| Compound | Symmetry | Theory | Result |
|---|---|---|---|
| Ca2Pd3PtSi4 | P-4m2 | r2SCAN meta-GGA | unscreened plasma energy of free electrons 5.20 eV; least unscreened plasma energy over polarisations 3.61 eV; lowest plasmon 16.56 eV; plasmonic quality −ε1/ε2 at 633 nm 1.0; sunlight absorbed by an opaque piece 32 %; daylight through a 10 nm film 39 % |
| PuGa | Immm | r2SCAN meta-GGA | unscreened plasma energy of free electrons 2.56 eV; least unscreened plasma energy over polarisations 2.31 eV; plasmonic quality −ε1/ε2 at 633 nm 0.08; sunlight absorbed by an opaque piece 41 %; daylight through a 10 nm film 22 %; mean interband ε2 from 800 to 2500 nm 42 |
| orthorhombic Al5Ge | Cmmm | r2SCAN meta-GGA | unscreened plasma energy of free electrons 10.87 eV; least unscreened plasma energy over polarisations 10.49 eV; lowest plasmon 16.46 eV; plasmonic quality −ε1/ε2 at 633 nm 1.8; sunlight absorbed by an opaque piece 10 %; daylight through a 10 nm film 6 % |
| tetragonal Pt12In3Bi | P4/mmm | r2SCAN meta-GGA | unscreened plasma energy of free electrons 2.64 eV; least unscreened plasma energy over polarisations 1.79 eV; lowest plasmon 20.00 eV; plasmonic quality −ε1/ε2 at 633 nm 0.10; sunlight absorbed by an opaque piece 38 %; daylight through a 10 nm film 14 % |